orthorhombic MgYAl₄(100) (Immm), 4.5 Å thick film / PBEsol / workfunction: 4.15 eV
tetragonal CaPd₂Au₄(101) (I4/mmm), 12.7 Å thick film / LDA / workfunction: 5.30 eV
CuIn2PSe2 (I-4m2), (100) surface, 6.2 Å film / PBEsol / workfunction: 4.57 eV
orthorhombic HfPd₆Zn₅(010) (Cmmm), 18.1 Å thick film / HSE12 / workfunction: 4.17 eV